{"formula": "amorphous multicomponent oxide with In, Ga and Zn cations in a mole ratio of 2:3:1", "case": "O atom (bonded to 1 In, 1 Ga and 1 Zn; 3.14 Å from the defect) at an O vacancy (charge +2; the missing O was bonded to 1 In and 2 Ga; nearest metals In at 1.9 Å, Ga at 2.5 Å, Ga at 2.6 Å, Ga at 3.0 Å and Ga at 3.3 Å)", "xc": "HSE06 on r2SCAN geometries", "remark": "such values missed their lab check; a learned potential made the glass", "¹⁷O quadrupolar coupling constant C_Q [MHz]": -2.23}